DFT results

AMSET without the carriers' screening of phonons (r²SCAN's bands fitted to HSE06's, with spin-orbit coupling) predicts that Pb4Te2SeS (No. 166) (temperature: 300, bands: hse06, carriers: electrons, doping: 19) has a Seebeck coefficient with 10¹⁹ electrons per cm³ at 300 K by AMSET of -113 μV/K, a peak power factor with electrons at 300 K by AMSET of 9.9 μW/(cm K²), a peak power factor with electrons at 300 K by AMSET along the best axis of 9.9 μW/(cm K²), a ratio of the best axis's peak power factor with electrons at 300 K by AMSET to the worst axis's at that doping of 1.0 and a peak figure of merit with electrons at 300 K for an assumed lattice of 0.24.